R3m InGaZnO₄ with 11.1% of the Zn atoms replaced by Sb (1.4×10²¹ cm⁻³) (crystalline, Ga and Zn in distinct layers, ordered neutral dopants, lattice constants fixed at pristine r2SCAN values, dopant site symmetry m, SOC neglected) was studied in TASK on r2SCAN geometries (remark: not checked against measurements; another form is close in energy, and other methods may prefer it), where its average energy of the Sb p-derived conduction-band level, referenced to the valence band maximum equals 5.68 eV, its bottom of the Sb p level in the conduction band (above the valence band edge) equals 5.11 eV, its top of the Sb-p-derived conduction-band states above the valence band maximum equals 6.45 eV, its filling of the Sb p level in the conduction band equals 0.0 % and its share on Sb of the Sb p level in the conduction band equals 33 %.